According to rVV10, Zr₃S₂Se₄ (space group P3̄m1) has an E_f of -1.4 eV per atom.

According to r2SCAN, BaAuIn₂Si (space group I4mm) has an E_f of -0.5 eV per atom.

According to WC, BaCu₂VS₄ (space group I222) (remark: doubtful: it includes the strain energy of another functional's geometry) has an E_f of -0.9 eV per atom.

According to SOGGA, YSc₂InN₄ (space group P4/mmm) has an E_f of -1.4 eV per atom.

At the MACE-MPA-0 (machine-learned potential) level, Mg₃Sc₄Al (space group P4/mmm) shows an E_f of -0.1 eV per atom.

At the HSE06 level, Mg4S2SeTe (space group Amm2) shows an E_f of -1.4 eV per atom.

At the r2SCAN level, Pb₂HgS₃ (space group Cmcm) shows an E_f of -0.5 eV per atom.

According to r2SCAN, LiTlMoF6 (space group P312) has an E_f of -2.7 eV per atom.

According to r2SCAN, YScNi₄Ga₂ (space group P6̄m2) has an E_f of -0.6 eV per atom.

At the r2SCAN level, Mo₂S₃Se (space group Imm2) shows an E_f of -0.7 eV per atom.

At the optPBE-vdW level, La3LuO6 (space group P3m1) shows an E_f of -3.7 eV per atom.

According to PBEsol, Li₂CrO₂ (space group P3̄m1) (remark: not the ground state) has an E_f of -1.5 eV per atom.

According to HSE06, MgIrP (space group P6̄m2) (remark: doubtful: it includes the strain energy of another functional's geometry) has an E_f of -0.6 eV per atom.

According to WC, SrIn2O4 (space group P21/m) (remark: doubtful: it includes the strain energy of another functional's geometry) has an E_f of -2.0 eV per atom.

According to HSE06, Mg₂La₂Au₂Si₃Ge (space group C2) has an E_f of -0.7 eV per atom.

At the r2SCAN+D3(BJ) level, CuSiS3 (space group Pmma) shows an E_f of -0.5 eV per atom.